{"compound": "FePtCu2", "space_group": "P4mm", "system": "(110)-oriented surface, 9.5 Å thick", "method": "v2-sregTM", "electronic DOS in a window of about ±0.2 eV centered on the Fermi energy [states/eV per atom]": 0.627, "spin polarization around the Fermi energy [%]": -36.72, "largest atomic spin magnetic moment [μ_B]": 3.051}
{"compound": "Ba3Sr2Ca", "space_group": "Cmmm", "system": "(100) surface, 13.3 Å film", "method": "DFT (PBEsol)", "work function [eV]": 2.48}